{"formula": "a free-standing (100) film of 8 cation layers cut from rock salt (Fm-3m) ZnO", "case": "bare", "xc": "r²SCAN+rVV10", "remark": "not checked against measurements", "σ_surf along the 3.01 Å cell vector (tension-positive convention) [N/m]": 4.28, "transverse surface stress (90° to the 3.01 Å cell axis, tensile > 0) [N/m]": 4.27, "abs. shear surface stress (along the 3.01 Å cell axis) [N/m]": 0.01}